Compound; Case; Functional; Result
gaseous GeF3⁺; singlet, cation of: trifluorogermyl radical; ωB97X-D3(BJ); "center–ligand internuclear distance R(Ge–F) 1.651 Å; θ_F-Ge-F 120 degrees"
gaseous GeF4(NH3); -; PBE0-D3(BJ); "Ge-F bond distance, center to ligand 1.716 Å; Ge-N bond distance, center to ligand 2.115 Å; IAO atomic charge at the Ge center 1.93 e; net Bader charge on the Ge center 2.70 e"
gaseous GeF3(OH); name: trifluoro(hydroxy)germane; ωB97X-D3(BJ); "center–ligand internuclear distance R(Ge–F) 1.707 Å; R_Ge–O 1.731 Å; smallest F–Ge–F bond angle 106 degrees; ∠(F–Ge–F)_max 109 degrees; smallest F–Ge–O bond angle 108 degrees; ∠(F–Ge–O)_max 113 degrees"
third transition state in the aqueous cleavage of the Ge-F bond of [GeF4-F]⁻ by water; "3 further explicit waters, in pure water, associative path; at this point: Ge-F breaks and H transfer"; B3LYP-D4/C-PCM; "germanium–fluorine separation along the bond to the leaving group 2.867 Å; magnitude of the imaginary wavenumber 69 cm⁻¹"